Computed values

Compound, Symmetry, Method, Remark, Result
Co₇BeSi₃, "R3m, No. 160", PBEsol, the magnetic order is undecided, magnetic moment per atom 0.42 μ_B/atom
WMo₂N, "C2/m, No. 12", r²SCAN, -, volume per atom 13.0 Å³ per atom
Ag₃CuF₆, "P2₁/c, No. 14", HSE06, -, volume per atom 14.2 Å³ per atom
La₂Pd₃Ge, "R3̄m, No. 166", r²SCAN, -, shear modulus 26 GPa; elastic modulus 72 GPa